AlF6Ni (C2/m) (at the lattice parameters of PtAlF6) was studied in r2SCAN+rVV10, where its average nearest-neighbor distance ⟨dNN⟩ equals 1.819 Å and its Ni-site bond length averaged over the 6 nearest neighbours equals 1.954 Å.
Within PBEsol, ordered CdI1.5Cl1.5 (C2) (biaxially strained by +1% in the (001) plane) (remark: without LO-TO splitting) is found to have a highest optical phonon frequency at Γ of 260 cm^-1.
Within r2SCAN, Ba2BiLaO6 (Fm-3m) is found to have a calculated band gap Eg of 2.86 eV. In the lab, Ba2BiLaO6 (monoclinic double perovskite, C2/m) shows an optical gap of 1.77 eV (powder, diffuse reflectance).
Within r2SCAN, Ir2Sn2Zn (C2/m) is found to have a lattice constant a of 7.553 Å, a b-axis lattice constant of 4.364 Å, a cell length c of 5.486 Å, a density ρ of 12.62 g/cc, an average nearest-neighbor distance ⟨dNN⟩ of 2.682 Å and a mean nearest-neighbour (NN) distance of zinc for a coordination number of 6 of 2.680 Å.
Cu2GeMg4Sn (P-6m2) was studied in r2SCAN, where its E_form equals -0.01 eV atom⁻¹.
Au2Cs4PSb (Amm2) was studied in r2SCAN, where its calculated minimum vertical band gap equals 1.393 eV.
Cu3InPd2 (P-62m) was studied in PBEsol, where its density of states N(E) averaged over approximately EF ± 0.2 eV equals 0.373 states/eV per atom, its shear modulus (VRH average) equals 46.07 GPa, its Hill-averaged Young's modulus equals 124.3 GPa, its C11 equals 190.8 GPa, its C12 equals 116.4 GPa and its C13 equals 91.24 GPa.
CGe7 (Cm) (at the lattice parameters of Si7C) was studied in SevenNet-0 (machine-learned potential) (remark: without LO-TO splitting), where its highest optical phonon frequency at Γ equals 630 cm^-1.